When Ba2Pt3O8 (space group R-3m) (at 300 K) is calculated with r2SCAN meta-GGA, the intragrain lattice thermal conductivity along a for a grain size of 100 nm is 8.5 W/m-K, the single-grain lattice thermal conductivity κ_l (b axis, 100 nm grain) is 8.5 W/m-K and the κ_L ∥ c (within one 100 nm grain) is 4.4 W/m-K.
When F₃OW (space group P2₁2₁2₁) (calculated at 600 K) is calculated with r²SCAN+U, the ω at 50% κ_ph accumulation (100 nm grains) is 48 cm^-1 and the ω at 90% κ_ph accumulation (100 nm grains) is 784 cm^-1.
When CoIn(BO3)2 (space group R-3) is calculated with r²SCAN+U, the static dielectric constant ε_0 is 9.
We ran r2SCAN meta-GGA on the copper gallium aluminum selenide Cu₂GaAlSe₄ (space group I4̄2m) and found that its frequency of the most intense IR-active phonon is 332 cm^-1, its intensity of the strongest infrared line is 687 km/mol, its infrared intensity sum is 1553 km/mol and its highest polar LO phonon frequency is 376 cm^-1.